{"compound": "TiSi(1 1 1)", "space_group": "No. 62", "system": "outer planes as cut: Ti/Si/Si/Ti at depths of 0.0/0.6/1.0/1.6 Å, axes: 6.5 × 3.6 × 5.0 Å", "method": "optB88-vdW//rev-vdW-DF2", "remark": "not checked against measurements", "work function [eV]": 3.73}
{"compound": "amorphous SiO2 with 4.1 OH/nm²", "system": "reaction C4H11O3Si* + H* → Si(nBu)(OH)3 at a full inhibitor layer of butyltrihydroxysilane (bound by Si(nBu)(OH)3 + H* → SiC4H11O2* + H2O; 2.8 per nm²), 1.45 nm² of surface per supercell", "method": "transition-state theory on ωB97M-V//r2SCAN+rVV10", "remark": "r2SCAN+rVV10 missed its lab check on layers' densities and losses; a higher saddle may lie on the way; one patch of a glass that a learned potential made; the saddle covers only part of the step; the slab has a lower form", "log10 of the net rate per site in s⁻¹, ignoring competing reactions (150 °C)": -13.8, "log10 of the net rate per site in s⁻¹, ignoring competing reactions (250 °C)": -7.2, "log10 of the net rate per site in s⁻¹, ignoring competing reactions (350 °C)": -2.7, "log10 of the net rate per site in s⁻¹, ignoring competing reactions (450 °C)": 0.4}
{"compound": "monoclinic HfO2", "space_group": "No. 14", "system": "nearest-neighbor V_O–La_Hf pair, O site with Hf coordination number 3 and average bond distance 2.08 Å, supercell moment 0 μB for charge -1, 1 μB for charge -2", "method": "r²SCAN", "remark": "one charge would lose its carrier to a band; from an extrapolated curve; such barriers missed their lab check, and real ones can be far lower", "Marcus capture barrier (electron capture at charge -1) [eV]": 0.20}
{"compound": "SiH2N(CH3)2 adsorbate on Mo(111)", "method": "r2SCAN+rVV10//rev-vdW-DF2", "remark": "the same calculation in rev-vdW-DF2 missed its lab check", "formation energy (against CH4(g), NH3(g), SiH4(g) and H2(g)) [eV]": -1.84}
{"compound": "polar orthorhombic (space group No. 29) HfO2 co-substituted with Gd (6.25% of cation sites) and Ce (3.12% of cation sites) plus compensating O-site vacancies (1.56% of O sites)", "system": "all stresses relaxed to zero, one SQS model Hf29Gd2CeO63, homogeneous (not domain-wall) switching with polar and spacer layers swapped", "method": "r2SCAN+rVV10", "remark": "this method missed its lab check; another path to the same state is lower; real films switch at far lower fields", "intrinsic coercive field from the path's steepest slope (forward) [MV/cm]": 16.0, "intrinsic coercive field from the path's steepest slope (backward) [MV/cm]": 11.8}
{"compound": "hydroxylated wurtzite ZnO(0001) (5.6 bridging OH/nm²)", "system": "surface O atom (bonded to H and 2 Zn; accepting an H bond from N; 0.3 Å above the adsorbate-free surface's top heavy atom; one of 2 alike) beside intact adsorbed aniline, at a coverage of 0.92/nm²", "method": "r2SCAN ΔSCF on r2SCAN+rVV10 geometries", "remark": "the slab has an unscreened polarization field; a bond of the surface opens", "final-state (screening) part of the O 1s shift (relative to the substrate's own line) [eV]": 1.03}
{"compound": "single Ti atom on free-standing monolayer 1H-MoTe2 with one Te of the top layer substituted by O", "system": "in the ground-state configuration", "method": "r2SCAN+rVV10", "height above the sheet's mid-plane [Å]": -0.05, "Bader charge of Ti [e]": 1.49, "Hirshfeld moment of Ti [μB]": 0.00, "net spin moment [μB]": 0, "shortest Ti-O distance [Å]": 1.89, "shortest Ti-Mo distance [Å]": 2.55}
{"compound": "tetragonal MgF2", "system": "As_Mg center", "method": "r2SCAN with HSE06 band edges", "remark": "such peaks were too low in GaN", "emission peak if radiative (hole capture at charge 0) [eV]": 3.86}
{"compound": "hexagonal Mg2Ni", "system": "relaxed using the r2SCAN functional", "method": "LAK + Boltzmann transport with a constant mean free path", "remark": "the same calculation in r2SCAN missed its lab check; the mean Hall coefficient's sign depends on the scattering that is assumed", "ordinary weak-field Hall coefficient at 295 K (negative if electron-like) (field along a) [×10⁻¹⁰ m³/C]": -0.600, "ordinary weak-field Hall coefficient at 295 K (negative if electron-like) (field along c) [×10⁻¹⁰ m³/C]": -3.39, "ordinary weak-field Hall coefficient at 295 K (negative if electron-like) (averaged over directions) [×10⁻¹⁰ m³/C]": -1.53}
{"compound": "SiF2I2 on the silicon-terminated IrSi(011) surface, Miller index referred to axes b < a < c", "method": "r2SCAN+rVV10//rev-vdW-DF2", "remark": "the same calculation in rev-vdW-DF2 missed its lab check", "adsorption energy (negative if bound) [eV]": -0.71, "formation energy (against HF(g), SiH4(g), HI(g) and H2(g)) [eV]": -4.70}
{"compound": "MgO", "system": "Y_Mg center, net charge +1 e", "method": "r²SCAN", "Bader charge of O (mean over 6 atoms 2.2 Å from the defect's centre) [e]": -1.61, "Bader charge of Mg (mean over 9 atoms 3.1 Å from the defect's centre) [e]": 1.67}
{"compound": "amorphous InGaZnO4 of low density (5.24 g/cm³)", "system": "O atom (bonded to 1 In, 1 Ga and 1 Zn at 1.85 to 2.21 Å), defect-free, quenched sample 6", "method": "r²SCAN", "remark": "such values missed their lab check; a learned potential made the glass", "quadrupole coupling C_Q of ¹⁷O [MHz]": 4.87, "field-gradient asymmetry η": 0.33}
{"compound": "thermal ALD of CoSi on Co/Si-terminated CoSi(100) using Co(CO)3(NO) and then Si2H6", "system": "doses: 10 Pa for 2 s then 100 Pa for 10 s, with 5 s purges", "method": "a mean-field microkinetic model on r2SCAN+rVV10//rev-vdW-DF2 (worse than guessing on published processes)", "remark": "this model missed its lab check; growth from the precursor alone may be false; the model has no sink for the precursor's carbon, so any that stays limits growth; saturation is unsure, as dense layers rebuild the surface; the slab's lower magnetic state isn't used; no growth of CoSi, with solid Si3N4 favoured; that may be false, as this functional puts deposition too far uphill; the precursor alone deposits more if its residues can form a compound; not yet steady", "net Co growth per cycle (200 °C) [atoms/nm²]": 0.037, "net Si growth per cycle (200 °C) [atoms/nm²]": 0.074}
{"compound": "polar orthorhombic (Pca21) Hf0.5Zr0.5O2 with Ge on 6.25% of the cation sites", "system": "epitaxial constraint: polar phase (001), biaxial strain +1%, orientation of lowest energy for this phase, 1 SQS, Hf15Zr15Ge2O64", "method": "DFT-LDA", "remark": "not checked against measurements", "energy relative to the polar Pca21 film [meV per formula unit]": -4.5}
{"compound": "gaseous Sn(OMe)4", "system": "name: tetramethoxotin", "method": "ωB97X-D3(BJ)", "Sn-O distance (center to ligand) [Å]": 1.939, "smallest O-Sn-O angle [degrees]": 107, "largest O-Sn-O angle [degrees]": 115}
{"compound": "amorphous In-Ga-Zn oxide (In:Ga:Zn = 1:3:6)", "system": "O atom (bonded to 4 Zn at 1.91 to 2.02 Å), defect-free, quenched sample 3", "method": "LAK on r2SCAN geometries", "remark": "such values missed their lab check; a learned potential made the glass", "quadrupole coupling C_Q of ¹⁷O [MHz]": -1.73}
{"compound": "glassy In2O3", "system": "In atom (bonded to 5 O; 3.24 Å from the defect) at interstitial H (charge +1; as a hydroxyl; nearest metals In at 2.6 Å, In at 2.7 Å, In at 2.8 Å, In at 2.9 Å and In at 3.1 Å)", "method": "r²SCAN", "remark": "not checked against measurements; a learned potential made the glass; without the cell's charged background, about 0.2 eV higher per unit of positive charge; with the core hole its sign may differ", "initial-state In 1s binding-energy shift (relative to its element's mean in the defect-free film) [eV]": 0.00, "initial-state In 1s binding-energy shift (relative to the same atom without the defect) [eV]": 0.19}
{"compound": "(CH3)3CN adlayer on Si-terminated Mo5Si3(110)", "system": "slab area 1.68 × 10⁻¹⁴ cm² per cell", "method": "r2SCAN+rVV10//rev-vdW-DF2", "remark": "not checked against measurements; the surface itself rearranges; a forced packing, past saturation", "mean formation energy per adsorbate (4.8 per nm², against CH4(g), NH3(g) and H2(g)) [eV]": 3.07}
{"compound": "Mg at the Σ3 symmetric tilt boundary with (112) boundary plane and [1-10] tilt axis in fcc Rh", "system": "A = 0.71 nm² per solute", "method": "RPBE", "remark": "only its sign in r2SCAN was checked against measurements", "Rice-Wang change in the work of separation per solute atom (negative if embrittling) (solute at its most stable site on either fracture surface) [eV]": -0.51}
{"compound": "bare Cu(111) surface", "system": "reaction [C4H9S]* + HfCl4 → Cl* + [C4H9S]HfCl3 at a full inhibitor layer of butanethiol (bound by BuSH → C4H9S* + ½ H2; 6.1 per nm²), less one molecule per cell,, 1.48 nm² of surface per supercell", "method": "rev-vdW-DF2//r2SCAN+rVV10", "remark": "not checked against measurements; the separated products may be too high", "reaction energy (from the separated reactants to the separated products) [eV]": 0.79}
{"compound": "Ru(0001) with 1.0 Cl per nm² on its terrace", "system": "etch step *RuO3 + *Cl → RuO3Cl(g) (the Ru is an adatom, and takes Cl from the terrace), 1.01 nm² cell", "method": "rev-vdW-DF2//r2SCAN+rVV10", "remark": "not checked against measurements; a structure isn't fully relaxed; its electronic state is in doubt", "reaction energy (to the adsorbed products, before desorption) [eV]": 0.58}
{"compound": "the gas-phase dissociation TiCl(OMe)⁺ → Ti(OMe)⁺ + Cl", "method": "ωB97M-V//ωB97X-D3(BJ)", "remark": "not checked against measurements", "dissociation energy at 0 K [eV]": 4.17}
{"compound": "polar orthorhombic (Pca21) Hf0.5Zr0.5O2 with Al on 6.25% of the cation sites and compensating vacancies on 1.56% of the O sites", "system": "(001) thin film under -2% epitaxial strain, equal biaxial, one Hf15Zr15Al2O63 SQS supercell, single-domain, Cartesian 1 along the longest lattice vector of the polar cell, 3 along +P with fluorite as the zero of polarization", "method": "r2SCAN+rVV10", "clamped-ion piezoelectric constant e33 [C/m²]": 0.61, "internal-strain part of the piezoelectric constant e33 [C/m²]": -1.24, "clamped-ion elastic constant C33 [GPa]": 469}
{"compound": "anatase TiO2:Al (2 Al replacing Ti, 1 O vacancy, 8-formula-unit cell)", "system": "lowest in energy of the arrangements tried, relaxed to σij = 0, P-1 space group, ideal anatase frame with a ≤ b, one domain, fixed-strain response at 0 K", "method": "r2SCAN+rVV10 with PBEsol's Born charges and ε∞", "remark": "this method missed its lab check; the anatase cell is partly reconstructed; a lower form of the anatase cell exists", "permittivity between fields of ±1 MV/cm (along b)": 21.2, "polarization induced by 1 MV/cm (along b) [μC/cm²]": 1.78, "energy density stored at 1 MV/cm (along b) [J/cm³]": 0.89}
{"compound": "single Bi atom on freestanding 1H-MoSe2 monolayer with an Se divacancy formed by removing the top and bottom Se atoms of one column", "system": "at the highest point of the minimum-energy path through the sheet", "method": "r2SCAN+rVV10", "distance from the sheet's mid-plane [Å]": 1.18, "Bader charge of Bi [e]": -0.08, "Hirshfeld moment of Bi [μB]": 0.03, "net spin moment [μB]": 1, "shortest Bi-Mo distance [Å]": 2.68, "deformation energy of the sheet [eV]": 3.76}
{"compound": "indium atom replacing molybdenum in a free-standing 2H-MoTe2 monolayer", "method": "r2SCAN+rVV10", "remark": "such values missed their lab check", "transition level above valence band (+1/0) [eV]": -0.15, "transition level below conduction band (+1/0) [eV]": 1.32, "transition level relative to the vacuum level (+1/0) [eV]": -5.23, "transition level above valence band (0/-1) [eV]": 0.75, "transition level below conduction band (0/-1) [eV]": 0.42, "transition level relative to the vacuum level (0/-1) [eV]": -4.32}
{"compound": "intermediate in the aqueous cleavage of the Si-O bond of Si(OSiH3)2F-OSiH3 (a cluster model of SiO2) by OH⁻ with N(CH3)4⁺", "system": "3 further explicit waters, etchant at 1 mol/L, its parts already together, associative path; at this point: adduct", "method": "ωB97M-V/SMD//B3LYP-D4", "Si-O Wiberg bond order (bond to the leaving group)": 0.54, "intrinsic atomic orbital charge on the central Si [e]": 1.88, "intrinsic atomic orbital charge on the leaving O [e]": -1.01}
{"compound": "gaseous Rh(C4H6)⁻", "system": "singlet, anion of: (butadiene)rhodium", "method": "ωB97X-D3(BJ)", "remark": "a ground state's spin is unsure", "zero-point energy [eV]": 2.289}
{"compound": "monoclinic Ga2O3", "system": "As_Ga center, octahedral Ga position, charge q = 0, defect density 1e20 cm⁻³, BTE-RTA at 300 K", "method": "HSE06 (partly with r2SCAN force constants) + T-matrix and Boltzmann transport", "remark": "the same calculation in r2SCAN missed its lab check", "phonon frequency (below which 50% of the heat is carried) [THz]": 2.1, "phonon mean free path (below which 50% of the heat is carried) [nm]": 77}
{"compound": "the reaction PtF* + H* → Pt* + HF* on Si-terminated PtSi(011) (axes b < a < c)", "method": "harmonic transition-state theory on optB88-vdW//rev-vdW-DF2", "remark": "the same calculation in rev-vdW-DF2 missed its lab check on barriers", "log10 of the forward rate constant in s⁻¹ (200 °C, per site at unit coverages)": -1.1, "log10 of the forward rate constant in s⁻¹ (300 °C, per site at unit coverages)": 1.2, "log10 of the forward rate constant in s⁻¹ (400 °C, per site at unit coverages)": 2.9, "log10 of the backward rate constant in s⁻¹ (300 °C, per site at unit coverages)": 6.1}
{"compound": "reaction H2* + Br* → HBr* + H* on Si-terminated C54-TiSi2(111)", "method": "rev-vdW-DF2", "remark": "not checked against measurements", "reaction energy (each species adsorbed separately) [eV]": 0.71}
{"compound": "N on O's site in amorphous In-Zn oxide (In:Zn = 1:5)", "system": "at an O site originally bonded to Zn at 1.96 Å, Zn at 1.98 Å, Zn at 2.00 Å, In at 2.23 Å", "method": "r²SCAN", "remark": "a learned potential made the glass; not checked against measurements, and a related check on crystals missed; a single hole may be bound too weakly; one site in one model; in a larger cell the conduction band may take its electrons", "transition level below conduction band (0/-1) [eV]": 0.20, "transition level above valence band (0/-1) [eV]": 0.66}